| compound | symmetry | functional | VBM-referenced center of mass of the occupied Br 4p partial DOS [eV] | Cl 3p orbital occupancy per atom | VBM-referenced center of mass of the occupied Cl 3p partial DOS [eV] |
|---|---|---|---|---|---|
| MnSn3Br6Cl2 | #12 | r2SCAN+U+rVV10 | -2.66 | 5.4 | -3.11 |